DD-RSH-CAM run on baddeleyite-type hafnium dioxide, silver interstitial (remark: a lower state may be missing; the carriers may be the host's own; less sure for a partly filled d or f shell; this method missed its lab check) finished: (3+/2+) level relative to the valence band maximum = 1.50 eV, (3+/2+) level's depth below the conduction band minimum = 5.29 eV, (2+/+) level relative to the valence band maximum = 2.14 eV, (2+/+) level's depth below the conduction band minimum = 4.65 eV, (+/−) level relative to the valence band maximum = 5.60 eV, (+/−) level's depth below the conduction band minimum = 1.18 eV